Calculated properties

Task: estimate the DFT-HSE06 result for the Cu-La pair (Cuᵢ–La_Hf) in monoclinic hafnium dioxide (overall spin moment 1 μB when the defect charge is +1, 0 μB when it is 0) (remark: one vibration describes it poorly; such barriers missed their lab check, and real ones can be far lower).
Answer: Eb,n (classical, CC diagram, q = +1 before capture) 1.27 eV and electron capture barrier from Marcus theory (initial charge state +1) 0.32 eV

Q: What does optB88-vdW//rev-vdW-DF2 give for atomic chlorine adsorbed on rhodium (211) with phosphorus preadsorbed at 3.7 atoms/nm² (A = 1.07 nm²) (remark: the same calculation in rev-vdW-DF2 missed its lab check on clean surfaces)?
A: The adsorption energy E_ads (negative = bound) is -3.54 eV and the ΔE_ads relative to the clean surface (positive = weaker adsorption) is 0.29 eV.

Q: What does r2SCAN on HSE06 geometries give for Mg on Al's site next to Mg on Al's site in θ-Al2O3 (space group C2/m) (charge +1, spin 3/2, on the Al site with 4 O at a mean 1.77 Å and the Al site with 6 O at a mean 1.93 Å, about C1 symmetry, nucleus: Al with 6 O at 1.88 to 1.93 Å, 1.88 Å from the atom with the most spin) (remark: the isotropic part lacks core polarization)?
A: The isotropic hyperfine parameter a for ²⁷Al is -6.66 MHz and the axial part b of the aluminum-27 hyperfine interaction (A∥ = A_iso + 2b) is 0.35 MHz.

Q: What does r2SCAN ΔSCF on r2SCAN+rVV10 geometries give for a C atom (bonded to H and 2 C; one of 4 alike) of intact adsorbed HfCp2Cl2 on hydroxylated monoclinic ZrO2(-111), with 4.5 bridging OH per nm² (coverage 0.75 per nm²) (remark: its lab check passed, but had no case like this; partly dissociated, with a bond stretched by over 18%; at best metastable, as a reacted form is lower; a bond of the surface opens)?
A: The EB(C 1s) (adsorbate-free surface E_vac = 0, calibrated to one experimental line) is 288.23 eV.

Task: estimate the rev-vdW-DF2 result for CH₂OH adsorbed on the Mo(110) surface precovered with 8.9 × 10^14 Cl atoms/cm² (A = 1.12 nm²) (remark: this method missed its lab check on clean surfaces; the layer rearranges into a higher form than its reference, and a lower one may exist).
Answer: formation energy referenced to gas-phase CH₄, H₂O and H₂ 2.18 eV and ΔE_ads relative to the clean surface (positive = weaker adsorption) 1.70 eV

Task: estimate the CCSD(T)//ωB97X-D3(BJ) result for the gas-phase dissociative electron attachment e⁻ + OsF5 → OsF4 + F⁻ (remark: not checked against measurements; a ground state's spin is unsure).
Answer: thermochemical threshold at 0 K -0.34 eV

Task: estimate the RPBE//r2SCAN+rVV10 result for the reaction O-Si(OEt)3* + N2H4 → O-Si(OEt)2(NHNH2)* + EtOH (co-reactant's ligand exchange; following O-H* + Si(OEt)4 → O-Si(OEt)3* + EtOH; the grafted Si is bonded to one O of the surface) on α-cristobalite SiO2(101) with 4.9 single silanols per nm² (1.63 nm² cell) (remark: r2SCAN+rVV10 missed its lab check on barriers; a higher saddle may lie on the way).
Answer: activation energy Ea measured from the adsorbed state 1.44 eV, ΔETS (vs. separated reactants) 1.17 eV, Ea,rev (from adsorbed products) 0.82 eV and maximum rise in energy from any state to a later one on the full reaction and desorption profile 1.44 eV

Task: estimate the PBEsol on HSE06 geometries result for the P-B pair (P_Si–B_C) in 4H-carborundum (4H polytype, charge +1, spin 1/2, on the quasi-cubic site of C and the quasi-cubic site of Si, about C1 symmetry, nucleus: Si with 4 C at 1.88 to 1.91 Å, 4.78 Å from the atom with the most spin, mean of 2 alike).
Answer: Voronoi spin population of the atom 0.012 electrons